{"compound": "PbNi3P4O14", "space_group": "No. 14", "method": "r²SCAN+U", "shortest P–O distance [Å]": 1.51, "shortest Ni–O distance [Å]": 2.05, "shortest Pb–O distance [Å]": 2.58}
{"compound": "Na2Ag2NpSe4", "space_group": "C2/m", "method": "r²SCAN", "shortest Ag–Se distance [Å]": 2.61, "shortest Np–Se distance [Å]": 2.85, "shortest Na–Se distance [Å]": 3.00}
{"compound": "CdNiF5", "space_group": "C2/c", "method": "r²SCAN+U", "shortest Ni–F distance [Å]": 1.79, "shortest Cd–F distance [Å]": 2.18}
{"compound": "Ni3ScGe2", "space_group": "No. 194", "method": "r²SCAN", "shortest Ni–Ge distance [Å]": 2.31, "shortest Ni–Ni distance [Å]": 2.52, "shortest Sc–Ge distance [Å]": 2.84}
{"compound": "Zn2Pd3Ba3", "space_group": "No. 63", "method": "r²SCAN", "shortest Pd–Zn distance [Å]": 2.62, "shortest Ba–Pd distance [Å]": 3.11}
{"compound": "In2RhMg2", "space_group": "No. 141", "method": "r²SCAN", "shortest Mg–Rh distance [Å]": 2.67, "shortest Rh–In distance [Å]": 2.73}
{"compound": "PuZnRbTe3", "space_group": "No. 63", "method": "r²SCAN+rVV10", "shortest Zn–Te distance [Å]": 2.63, "shortest Pu–Te distance [Å]": 3.13, "shortest Rb–Te distance [Å]": 3.65}
{"compound": "La2PbCl8", "space_group": "No. 12", "method": "r²SCAN+rVV10", "shortest La–Cl distance [Å]": 2.83, "shortest Pb–Cl distance [Å]": 2.91}
{"compound": "C30H24F6N8O8S2Zn", "space_group": "No. 2", "method": "r²SCAN+rVV10", "shortest O–S distance [Å]": 1.44, "shortest Zn–N distance [Å]": 1.97}
{"compound": "GaScSr2Te5", "space_group": "No. 36", "method": "r²SCAN+rVV10", "shortest Ga–Te distance [Å]": 2.56, "shortest Sc–Te distance [Å]": 2.86, "shortest Sr–Te distance [Å]": 3.30}
{"compound": "WFe4Pt", "space_group": "F-43m", "method": "r²SCAN", "shortest Fe–Fe distance [Å]": 2.36, "shortest Fe–Pt distance [Å]": 2.79, "shortest W–Fe distance [Å]": 2.79}
{"compound": "Cr3V3B4", "space_group": "No. 38", "method": "r²SCAN", "shortest B–B distance [Å]": 1.79, "shortest Cr–B distance [Å]": 2.21, "shortest V–B distance [Å]": 2.23}
{"compound": "Ag2AuBi", "space_group": "Cmcm", "method": "r²SCAN", "shortest Ag–Au distance [Å]": 2.83, "shortest Au–Bi distance [Å]": 2.94}
{"compound": "PtRhY2", "space_group": "No. 26", "method": "r²SCAN", "shortest Y–Rh distance [Å]": 2.81, "shortest Rh–Pt distance [Å]": 2.85}
{"compound": "BeRu3U2", "space_group": "No. 166", "method": "r²SCAN", "shortest Ru–Be distance [Å]": 2.40, "shortest U–Ru distance [Å]": 2.70}
{"compound": "C14H8Fe2N2O8Se2", "space_group": "No. 4", "method": "r²SCAN+rVV10", "shortest H–C distance [Å]": 1.08, "shortest C–O distance [Å]": 1.15, "shortest N–O distance [Å]": 1.23, "shortest N–C distance [Å]": 1.38, "shortest Fe–C distance [Å]": 1.75, "shortest C–Se distance [Å]": 2.01}
{"compound": "SnCuBiTe3", "space_group": "No. 11", "method": "r²SCAN+rVV10", "shortest Cu–Cu distance [Å]": 2.49, "shortest Cu–Te distance [Å]": 2.58, "shortest Sn–Te distance [Å]": 3.02, "shortest Bi–Te distance [Å]": 3.03}
{"compound": "PaAcSr2Sb4", "space_group": "No. 10", "method": "r²SCAN+rVV10", "shortest Pa–Sb distance [Å]": 3.07, "shortest Sr–Sb distance [Å]": 3.28, "shortest Ac–Sb distance [Å]": 3.31}
{"compound": "Ir5NpP2", "space_group": "No. 71", "method": "r²SCAN", "shortest Ir–P distance [Å]": 2.23, "shortest Np–P distance [Å]": 3.05}
{"compound": "BiK", "space_group": "No. 14", "method": "r²SCAN+rVV10", "shortest Bi–Bi distance [Å]": 3.03, "shortest K–Bi distance [Å]": 3.57}
{"compound": "Ga4Ni6Sr", "space_group": "No. 187", "method": "r²SCAN", "shortest Ni–Ga distance [Å]": 2.38, "shortest Sr–Ga distance [Å]": 3.06}
{"compound": "ordered YSb0.8P0.2", "space_group": "No. 139", "method": "r²SCAN+rVV10", "shortest Y–P distance [Å]": 2.82, "shortest Y–Sb distance [Å]": 3.01}
{"compound": "In4MnAgS8", "space_group": "No. 160", "method": "r²SCAN", "shortest Mn–S distance [Å]": 2.44, "shortest Ag–S distance [Å]": 2.48, "shortest In–S distance [Å]": 2.51}
{"compound": "IrPtTe3", "space_group": "No. 166", "method": "r²SCAN+rVV10", "shortest Pt–Te distance [Å]": 2.60, "shortest Ir–Te distance [Å]": 2.65}
{"compound": "PdNa2P2O7", "space_group": "No. 15", "method": "r²SCAN", "shortest P–O distance [Å]": 1.49, "shortest Pd–O distance [Å]": 2.01, "shortest Na–O distance [Å]": 2.30}
{"compound": "Ga4Co3Y2", "space_group": "No. 69", "method": "r²SCAN", "shortest Co–Ga distance [Å]": 2.43, "shortest Y–Co distance [Å]": 3.01}
{"compound": "Ti5Mo4In", "space_group": "P4/mmm", "method": "r²SCAN", "shortest Ti–Mo distance [Å]": 2.65, "shortest Ti–In distance [Å]": 2.96}
{"compound": "Cs2IF", "space_group": "No. 129", "method": "r²SCAN+rVV10", "shortest Cs–F distance [Å]": 2.72, "shortest Cs–I distance [Å]": 3.92}
{"compound": "Bi3Ca5", "space_group": "No. 193", "method": "r²SCAN+rVV10", "shortest Ca–Bi distance [Å]": 3.13}
{"compound": "Cu4Ca5", "space_group": "No. 14", "method": "r²SCAN", "shortest Cu–Cu distance [Å]": 2.39, "shortest Ca–Cu distance [Å]": 2.92}
{"compound": "Ni9Ta2Mg", "space_group": "No. 123", "method": "r²SCAN", "shortest Ta–Ni distance [Å]": 2.49, "shortest Ni–Ni distance [Å]": 2.54, "shortest Mg–Ni distance [Å]": 2.57}
{"compound": "Au4CuMg2", "space_group": "No. 139", "method": "r²SCAN", "shortest Cu–Au distance [Å]": 2.78, "shortest Mg–Au distance [Å]": 2.78}